The band of the symmetric Si-O stretch of O bonded to two Si (mixed with the skeletal bend at Si bonded to C and three O; motion of the slab's own bonds; one mode per cell) at the reacting site after the step O-H* + Si(nPr)(OMe)3 → O-Si(nPr)(OMe)2* + MeOH on α-cristobalite SiO2(101) with 4.9 single silanols per nm² (1.6 nm² cell) was studied in r2SCAN+rVV10 (remark: the product may have lower forms; less sure, as it couples to atoms that were held), where its contribution of the assigned motion to the band equals 25 %.

The band of the rock of CH3 bonded to Si (mixed with the antisymmetric Si-C stretch of CH3 bonded to Si; the 2nd highest in wavenumber of 3 such; 2 modes per cell) at the reacting site after the step O-H* + SiMe3(NMe2) → O-SiMe3* + HNMe2 on hydroxylated m-ZrO2(-111) with 4.5 bridging OH/nm² (1.3 nm² surface cell) was studied in r2SCAN+rVV10 (remark: the product may have lower forms), where its contribution of the assigned motion to the band equals 64 %.

The band of the twist of SiH2 bonded to C and Si (mixed with the rock of CH3 bonded to Si; bend of SiH bonded to three Si; one mode per cell) at the reacting site after the step SiH3CH3(g) → SiH2CH3* + H* (at two bonded surface atoms (bare Si and bare Si)) on otherwise H-covered Si(110) (1.3 nm² cell) was studied in r2SCAN+rVV10 (remark: the product may have lower forms), where its contribution of the assigned motion to the band equals 56 %.

The band of the antisymmetric Si-N stretch of NH bonded to two Si (mixed with the bend of NH bonded to two Si; one mode per cell) at the reacting site after the step N-H* + MoCl5 → N-MoCl4* + HCl on β-Si3N4(0001) with NH2 and NH coverages of 6.0 and 6.0 nm⁻² (1.5 nm² surface cell) was studied in r2SCAN+rVV10 (remark: the product may have lower forms; less sure, as it couples to atoms that were held), where its contribution of the assigned motion to the band equals 57 %.